{"compound": "cubic Sc3BSn", "space_group": "No. 221", "system": "under uniaxial strain of +2% in the [111] direction, other dimensions fixed", "method": "PBE", "remark": "without LO-TO splitting", "highest optical phonon frequency at Γ [cm⁻¹]": 460}
{"compound": "orthorhombic CsAg2Cl3", "space_group": "No. 63", "method": "r2SCAN", "mass density [g/cc]": 4.082, "mean nearest-neighbour distance [angstrom]": 2.734, "cell length a [angstrom]": 9.922, "lattice parameter b [angstrom]": 13.05, "c-axis length [angstrom]": 5.716, "avg. NN distance at the Ag site (6 neighbors) [angstrom]": 2.706}
{"compound": "orthorhombic GeSi8C", "space_group": "No. 44", "system": "[010], [100] shear strain component = +2.25%", "method": "LDA", "E(ε) − E(0) [meV per atom]": 1.423, "shearing stress (τ) [GPa]": 1.176}
{"compound": "MgSnS2", "system": "sheet", "method": "GLLB-SC", "harmonic mean of the directional hole effective masses [m₀]": 1.698}